| compound | case | theory | remark | result |
|---|---|---|---|---|
| O vacancy with added H near the interface of SiO2 on the polar faces of 4H-SiC | 3.1 Å into the amorphous SiO2 from interface 1, the Si face, (0001), of 4H-SiC against SiO2 | TASK | one site in one model; a metastable level in HSE06; the passivant doesn't stay bonded at the defect; the same calculation in HSE06 missed its lab check | transition level above valence band of 4H-SiC (+3/+2) 0.24 eV |
| Si dangling bond (backed by three C) with the Si replaced by N, near the interface of Al2O3 on 4H-SiC(0001) | 0.9 Å into the 4H-SiC from interface 1, the Si face, (0001), of 4H-SiC against Al2O3 | r²SCAN | one site in one model; one charge is only metastable; the same calculation in HSE06 missed its lab check | transition level above valence band of 4H-SiC (+2/+1) -0.39 eV; transition level above valence band of 4H-SiC (0/-1) 2.64 eV; transition level above valence band of 4H-SiC (-1/-2) 2.93 eV |